r²SCAN+rVV10 predicts that the reaction CH2CH(CH3)2* → H* + CH2C(CH3)2(g) (β-hydride elimination; the group's β H atom goes to a surface Ge atom that is two bonds from its site) at the two atoms of one dimer (Ge-CH2CH(CH3)2 and Ge-H) on otherwise clean Ge(001)-2×1 (2.56 nm² cell) (remark: not checked against measurements) has a reaction energy to the separated products of 1.79 eV, an energy of reaction to the adsorbed products (desorption not included) of 0.77 eV and an E_des of the gaseous product of 1.01 eV.
rev-vdW-DF2 on r²SCAN+rVV10 geometries gives the reaction Al-O + H2 → Al-H + H-O of one molecule with one Al-O bond in LaAlO₃ glass (at one 1.71 Å bond picked for a low product, with the attacked Al bonded to 4 O, and the leaving O to 1 Al and 2 La at angles of 128° and 130° to the bond) (remark: the same calculation in r2SCAN+rVV10 missed its lab check on reaction energies; a learned potential made the glass; other bonds change too; the search is unsure in glasses with a metal; the molecule splits at another bond first; the attacked bond doesn't fully break) an energy change on reaction, starting from the free gas and the gas-free glass (negative when favoured) of 0.03 eV.
rev-vdW-DF2//r²SCAN+rVV10 predicts that the ligand transfer O* + MoF6 → O-MoF5* + F*, which hands F to a top Al atom (originally bonded to 3 O) on adsorbate-free amorphous Al₂O₃ (1.11 nm² cell) (remark: not checked against measurements; a halogen has also taken the site of a surface O; one patch of a glass that a learned potential made) has a ΔE (separated reactants → product, best site) of -2.38 eV.
RPBE//rev-vdW-DF2 gives cyclo[CH(O)CHCHCH₂CHCH]_ads → cyclo[CH(O)CHCHCHCHCH]_ads + H_ads at the rhodium (100) surface (remark: not checked against measurements) a ΔE_r (each adsorbed species calculated separately) of -0.22 eV.
HSE06-D3(BJ)//r²SCAN+rVV10 predicts that the etch step (*N)2SiF2 + HF(g) → (*N)SiF3 + *NH (HF breaking the Si-N back bond, with a neighbouring group of the surface as the proton's relay; once the site has reacted with 1 HF) on amorphous Si3N4 with 4.3 NH2 and 4.3 NH per nm² (at the Si that starts bonded to F at 1.59, F at 1.61, N at 1.73 and N at 1.75 Å, whose 1.73 Å bond breaks, 1.16 nm² cell) (remark: not checked against measurements; its edge-sharing tetrahedra may be unusually reactive; one patch of a glass that a learned potential made; one site of one small amorphous model; the surface is metastable, as it has a lower form) has an energy of the product state with respect to the non-interacting reactants of -0.10 eV.
optB88-vdW//rev-vdW-DF2 predicts that the elementary step CHCHCHCHCCH* + * → CHCCHCHCHC* + H* on Cu(111) (remark: not checked against measurements) has a ΔE_r (each adsorbed species calculated separately) of -0.07 eV.
RPBE//rev-vdW-DF2 gives dissociative loss of acac from Al(acac)(CH₃)* to Al(CH₃)* and acac* on the Al-terminated Ni₂Al₃(10-11) face (acac: acetylacetonate) (remark: this method puts whole depositions too far uphill) a ΔE_r (each adsorbed species calculated separately) of 0.17 eV.
rev-vdW-DF2//r²SCAN+rVV10 gives the etch step (*Si)2(*SiH)Si• + FNO(g) → (*Si)2(*SiH)SiF + NO(g) (the dangling bond taking F from FNO) on (2×1) Si(100) with one hydrogen atom chemisorbed on each atom of the surface dimers (1.18 nm² cell) (remark: not checked against measurements; other bonds change too) an overall reaction energy (isolated reactants to isolated products) of -2.60 eV, a reaction energy from separated reactants to adsorbed products of -4.18 eV and a desorption energy of the gas-phase product of 1.58 eV.
RPBE//r²SCAN+rVV10 predicts that the etch step (*Br)(*P)GaBr2 → the surface without it + GaBr3(g) (GaBr3 leaving; once the site has reacted with 3 Br2) on (110)-oriented GaP with a clean surface (1.25 nm² cell) (remark: not checked against measurements) has a reaction energy to the separated products of -0.34 eV.
rev-vdW-DF2 predicts that CH₃N(C)CH₂CN(CH)CH₃(a) → CH₃N(C)CH₂CNCH₃(a) + CH(a) on the cobalt (0001) surface (remark: not checked against measurements) has a ΔE_r (each adsorbed species calculated separately) of -0.78 eV.
r²SCAN+rVV10//rev-vdW-DF2 gives the reaction Cu(P(CH3)3)(Cp)* → Cu(cyclo[CCHCHCHCH])(P(CH3)3)* + H* on Al/Cu-terminated θ-CuAl2(101) (remark: this method puts whole depositions too far uphill; a bond is so stretched that an adsorbate may be little more than its pieces) a ΔE_r (each adsorbed species calculated separately) of -0.27 eV.
optB88-vdW//rev-vdW-DF2 gives *SiH₂Br → *SiH₂ + *Br on Mo₅Si₃(110) (Si-terminated) (remark: not checked against measurements) a ΔE_r (each adsorbed species calculated separately) of -0.29 eV.
RPBE//r²SCAN+rVV10 gives the reaction SiH2Cl2 → SiH2Cl* + Cl* (dissociative adsorption) on bare Ti(0001) (1.19 nm² cell) (remark: not checked against measurements; its electronic state is in doubt; other bonds change too; r2SCAN+rVV10's magnetism here may be an artefact) an overall reaction energy, from the separated reactants to the product of -4.30 eV.
optB88-vdW//rev-vdW-DF2 gives the reaction HCHO* → CH2* + O* on Ru(0001) precovered with 2.5 acac per nm² (1.59 nm² cell, acac: acetylacetonate) (remark: not checked against measurements) a ΔE_r (each adsorbed species calculated separately) of -0.97 eV.
RPBE//r²SCAN+rVV10 predicts that the etch step *Ta + *Cl → TaCl(g) (the Ta is an adatom, and takes Cl from the terrace) on Ta(110) with 0.8 Cl per nm² on its terrace (1.23 nm² cell) (remark: not checked against measurements; the open-shell product is less sure) has a reaction energy to the separated products of 5.95 eV, a desorption energy (E_des) of the gas-phase product of 5.67 eV and a ΔE_des of the volatile product from its most stable adsorbed configuration located of 5.48 eV.
RPBE//r²SCAN+rVV10 predicts that the etch step CCl4(g) → CCl3 (on 1 Sr) + Cl (on 2 Sr), where the CCl3 is held only through its Cl, with no bond from its C to the surface (CCl4 breaking its C-Cl bond) on tetragonal SrTiO₃(001) (clean, SrO-terminated) (1.21 nm² cell) (remark: not checked against measurements; the path was followed in a higher electronic state) has a reaction energy ΔE_r from the isolated reactants to the product of 0.90 eV.
r²SCAN+rVV10//rev-vdW-DF2 gives bond scission in adsorbed SiHCl₂ yielding SiCl₂* + H* on the Ni/Si termination of NiSi(010) (Miller indices for b < a < c) (remark: not checked against measurements) a ΔE_r (each adsorbed species calculated separately) of -0.76 eV.
RPBE//rev-vdW-DF2 gives SiF₃CH₃(ads) → CH₃(ads) + SiF₃(ads) on HfSi(210) (Si termination, cell axes b < c < a) (remark: not checked against measurements) a ΔE_r (each adsorbed species calculated separately) of 0.69 eV.
r²SCAN+rVV10//rev-vdW-DF2 predicts that bond cleavage in CoCl₂* yielding CoCl* and Cl* on the Co/Si-terminated (100) facet of CoSi decorated with Si adatoms at 13.7 nm⁻² (1.17 nm² cell) (remark: this method puts whole depositions too far uphill; it may split as it lands; the surface itself rearranges; the layer rearranges into a higher form than its reference, and a lower one may exist; the slab's lower magnetic state isn't used) has a ΔE_r (each adsorbed species calculated separately) of -0.76 eV.
r²SCAN+rVV10//rev-vdW-DF2 gives the reaction CH3OH* → CH3* + OH* on Mo(321) precovered with 3.6 N(CH3)2 per nm² (1.11 nm² cell) (remark: not checked against measurements) a ΔE_r (each adsorbed species calculated separately) of -2.45 eV.
PBE0-D3(BJ) on r²SCAN+rVV10 geometries gives the reaction La-O + HBr → La-Br + H-O of one molecule with one La-O bond in La₂Si₂O₇ glass (at one 2.64 Å bond picked for a low product, with the attacked La bonded to 9 O, and the leaving O to 3 La at angles of 95° and 138° to the bond) (remark: the same calculation in r2SCAN+rVV10 missed its lab check on reaction energies; a learned potential made the glass; other bonds change too; the search is unsure in glasses with a metal; the molecule falls apart with no barrier; the attacked bond doesn't fully break) an energy change on reaction, starting from the free gas and the gas-free glass (negative when favoured) of -2.04 eV.
optB88-vdW//rev-vdW-DF2 gives the reaction cyclo[CH(Si)CHCHCHCH]* → (Cp)* + Si* on Mo/Si-terminated tetragonal MoSi2(110) (remark: not checked against measurements) a ΔE_r (each adsorbed species calculated separately) of -0.29 eV.
PBE0-D3(BJ) on r²SCAN+rVV10 geometries predicts that the reaction Zn-O + HCl → Zn-Cl + H-O of one molecule with one Zn-O bond in Zn₂SiO₄ glass (at one 1.92 Å bond picked for a low transition state and for a low product, with the attacked Zn bonded to 4 O, and the leaving O to 1 Si and 2 Zn at angles of 94° and 153° to the bond) (remark: the same calculation in r2SCAN+rVV10 missed its lab check on reaction energies; a learned potential made the glass; other bonds change too; the search is unsure in glasses with a metal; the molecule splits at another bond first; the attacked bond doesn't fully break; counted from a lower form of the glass) has an energy change on reaction, starting from the free gas and the gas-free glass (negative when favoured) of -2.17 eV.
HSE06-D3(BJ)//r²SCAN+rVV10 gives the etch step (*Ge)(*Si)(*SiF)GeF + F2(g) → (*Ge)(*Si)GeF2 + *SiF2 (F2 breaking the Ge-Si dimer bond) on Si0.5Ge0.5(100)-(2×1), with one F on each dimer atom (at the Ge that starts bonded to F at 1.75, Si at 2.40, Si at 2.47 and Ge at 2.44 Å, whose 2.47 Å bond breaks, 1.22 nm² cell) (remark: not checked against measurements; one random arrangement of the alloy) an energy of the product state with respect to the non-interacting reactants of -7.45 eV.